Simulation summary

According to DFT (r2SCAN), Y<sub>12</sub>Ni<sub>6</sub>Sb (space group Im-3, No. 204) has a theoretical density of 5.54 g/cm3, a signed distance to the hull of all other phases (positive above) of -3 meV/atom, a crystal binding energy relative to isolated atoms of 4.61 eV atom⁻¹ and a DOS(E<sub>F</sub>) of 0.90 per eV per atom.

At the r2SCAN+rVV10 level, MgSb<sub>2</sub>Te<sub>4</sub> (space group R-3m, No. 166) shows a theoretical density of 5.92 g/cm3, a signed distance to the hull of all other phases (positive above) of 14 meV/atom and a crystal binding energy relative to isolated atoms of 2.86 eV atom⁻¹.

According to DFT (r2SCAN), ZnRh<sub>2</sub>O<sub>4</sub> (space group Fd-3m, No. 227) has a theoretical density of 7.19 g/cm3, a signed distance to the hull of all other phases (positive above) of -38 meV/atom and a crystal binding energy relative to isolated atoms of 4.51 eV atom⁻¹.

According to DFT (r2SCAN), Sc6Rh7Ga16 (space group Fm-3m) has a theoretical density of 7.48 g/cm3, a signed distance to the hull of all other phases (positive above) of 57 meV/atom, a crystal binding energy relative to isolated atoms of 4.44 eV atom⁻¹ and a DOS(E<sub>F</sub>) of 0.54 per eV per atom.

According to r2SCAN+rVV10, KGe3As3 (space group Pbam) has a theoretical density of 4.33 g/cm3, a signed distance to the hull of all other phases (positive above) of -18 meV/atom and a crystal binding energy relative to isolated atoms of 3.45 eV atom⁻¹.

According to DFT (r2SCAN), Hf4PdC3 (space group R-3m) has a theoretical density of 12.59 g/cm3, a signed distance to the hull of all other phases (positive above) of 57 meV/atom, a crystal binding energy relative to isolated atoms of 7.50 eV atom⁻¹ and a DOS(E<sub>F</sub>) of 0.37 per eV per atom.

At the r2SCAN+rVV10 level, ZrPdCu (space group I4mm, No. 107) shows a theoretical density of 8.97 g/cm3, a signed distance to the hull of all other phases (positive above) of 7 meV/atom, a crystal binding energy relative to isolated atoms of 5.35 eV atom⁻¹ and a DOS(E<sub>F</sub>) of 0.44 per eV per atom.

According to r2SCANh, Zn<sub>7</sub>PdIn<sub>16</sub>O<sub>32</sub> (space group P-43m, No. 215) has a theoretical density of 6.79 g/cm3 and a signed distance to the hull of all other phases (positive above) of 66 meV/atom.

According to DFT (r2SCAN), Zr<sub>2</sub>FeNiSb<sub>2</sub> (space group R3m, No. 160) has a theoretical density of 7.93 g/cm3, a signed distance to the hull of all other phases (positive above) of -33 meV/atom and a crystal binding energy relative to isolated atoms of 4.98 eV atom⁻¹.

According to DFT (r2SCAN), Ag<sub>6</sub>SnO<sub>4</sub>(SO<sub>4</sub>) (space group I4<sub>1</sub>/amd, No. 141) has a theoretical density of 6.59 g/cm3, a signed distance to the hull of all other phases (positive above) of 80 meV/atom and a crystal binding energy relative to isolated atoms of 3.65 eV atom⁻¹.

According to r2SCAN+D4, AgHgBr<sub>3</sub> (space group Cmc2<sub>1</sub>, No. 36) has a theoretical density of 6.11 g/cm3 and a signed distance to the hull of all other phases (positive above) of 28 meV/atom.

According to DFT (r2SCAN), TmMgGa (space group P-62m, No. 189) has a theoretical density of 6.74 g/cm3, a signed distance to the hull of all other phases (positive above) of -38 meV/atom and a DOS(E<sub>F</sub>) of 0.11 per eV per atom.

Experiment gives HgAl2Te4 (I-4) a density of 5.81 g/cm³ (defect chalcopyrite (uncertain)). At the r2SCAN+rVV10 level, HgAl2Te4 (space group I-4) shows a theoretical density of 5.63 g/cm3, a signed distance to the hull of all other phases (positive above) of -28 meV/atom and a crystal binding energy relative to isolated atoms of 3.04 eV atom⁻¹.

According to DFT (r2SCAN), Ba<sub>2</sub>Sr(AsO<sub>4</sub>)<sub>2</sub> (space group R-3m, No. 166) has a theoretical density of 5.35 g/cm3, a signed distance to the hull of all other phases (positive above) of 9 meV/atom and a crystal binding energy relative to isolated atoms of 5.15 eV atom⁻¹.

According to DFT (r2SCAN), Ag7CdCr8Hf8S32 (space group Fmm2) has a theoretical density of 5.41 g/cm3, a signed distance to the hull of all other phases (positive above) of 21 meV/atom, a crystal binding energy relative to isolated atoms of 4.67 eV atom⁻¹ and a DOS(E<sub>F</sub>) of 0.21 per eV per atom.

At the DFT (r2SCAN) level, ZrV2Al4 (space group I4/mmm) shows a theoretical density of 4.46 g/cm3, a crystal binding energy relative to isolated atoms of 4.67 eV atom⁻¹ and a DOS(E<sub>F</sub>) of 0.26 per eV per atom.

According to DFT (r2SCAN), Nb<sub>4</sub>ZnC<sub>2</sub> (space group P6<sub>3</sub>/mmc, No. 194) has a theoretical density of 7.61 g/cm3, a crystal binding energy relative to isolated atoms of 6.54 eV atom⁻¹ and a DOS(E<sub>F</sub>) of 0.366 per eV per atom.

At the r2SCAN+rVV10 level, BaCuBr3 (space group Pnma) shows a theoretical density of 5.09 g/cm3, a signed distance to the hull of all other phases (positive above) of 74 meV/atom and a crystal binding energy relative to isolated atoms of 3.76 eV atom⁻¹.

At the PBE0 level, Ba<sub>8</sub>Sr<sub>23</sub>MgO<sub>32</sub> (space group Pmmm, No. 47) shows a theoretical density of 5.25 g/cm3 and a signed distance to the hull of all other phases (positive above) of 71 meV/atom.

In the lab, BaSiO3 (P212121) shows a density of 4.4 g/cm³ (given as specific gravity). According to DFT (r2SCAN), BaSiO<sub>3</sub> (space group R-3m, No. 166) has a theoretical density of 5.98 g/cm3, a signed distance to the hull of all other phases (positive above) of 256 meV/atom and a crystal binding energy relative to isolated atoms of 6.03 eV atom⁻¹.

According to DFT (r2SCAN), YAl<sub>7</sub>N<sub>8</sub> (space group Cm, No. 8) has a theoretical density of 3.59 g/cm3, a signed distance to the hull of all other phases (positive above) of 154 meV/atom and a crystal binding energy relative to isolated atoms of 5.75 eV atom⁻¹.

According to r2SCAN+U, Sr<sub>5</sub>La<sub>5</sub>CuNi<sub>4</sub>O<sub>20</sub> (space group P1, No. 1) has a theoretical density of 6.37 g/cm3, a signed distance to the hull of all other phases (positive above) of 2 meV/atom and a DOS(E<sub>F</sub>) of 0.02 per eV per atom.

At the DFT (r2SCAN) level, Ho<sub>2</sub>AuIn<sub>3</sub> (space group P3m1, No. 156) shows a theoretical density of 9.97 g/cm3, a signed distance to the hull of all other phases (positive above) of 17 meV/atom and a DOS(E<sub>F</sub>) of 0.15 per eV per atom.

At the r2SCAN+rVV10 level, ordered Hg<sub>0.25</sub>Cd<sub>0.75</sub>Te (space group P-43m, No. 215) shows a theoretical density of 6.28 g/cm3, a signed distance to the hull of all other phases (positive above) of 4 meV/atom and a crystal binding energy relative to isolated atoms of 2.27 eV atom⁻¹.